First-principles data

G0W0@r²SCAN gives Rb2Te3O7 (P-1) a bandgap calculated with G0W0 of 5.27 eV.
G0W0@r²SCAN gives cubic Zn8Se7S (F-43m) a bandgap calculated with G0W0 of 2.80 eV.
G0W0@r²SCAN gives monoclinic Sr(C3HO4N4)2·4H2O (C2/c) a bandgap calculated with G0W0 of 4.40 eV.
G0W0@r²SCAN gives orthorhombic InSbSe (Pnma) (atoms: as cut) a bandgap calculated with G0W0 of 1.20 eV.
G0W0 for the filled bands (from r²SCAN, with r²SCAN's spin-orbit coupling) predicts that orthorhombic CaY2S4 (Pnma) has a bandgap calculated with G0W0 of 3.12 eV, an upper valence bandwidth (G₀W₀) of 3.86 eV and a calculated G₀W₀ quasiparticle gap less the width of the topmost group of valence bands of -0.74 eV.
G0W0@r²SCAN gives orthorhombic CsZnScSe3 (Cmcm) a bandgap calculated with G0W0 of 3.29 eV.